r2SCAN gives an added Cd atom in V2AlC (space group P63/mmc) (having taken the site of one Al, which it pushed off) a local magnetic moment on Cd of 0 Bohr magnetons, a V_rel of 21.0 Å3, a shortest Cd-V interatomic distance of 2.75 Å and a shortest Cd-Al interatomic distance of 2.87 Å.